| formula | case | theory | remark | classical (Franck-Condon) emission energy for radiative hole capture at charge 0 [eV] | E_opt (vertical), hole photoionization to the valence band from charge +1 [eV] |
|---|---|---|---|---|---|
| baddeleyite-type HfO2 | vanadium replacing hafnium, total magnetic moment 0 μB for q = +1 and 1 μB for q = 0 | HISS | the host also self-traps holes; such values missed their lab check | 0.49 | 2.96 |